formula	symmetry	method	O2 release energy [eV per molecule]	first-step weight loss due to O2 release [%]
K2Sn2O3	I2_13, no. 199	r²SCAN	6.43	13.2
Lu2Mn2O7	Fd-3m, no. 227	r²SCAN+U	2.81	2.8
MgSn(BO3)2	R-3	r²SCAN	5.83	12.3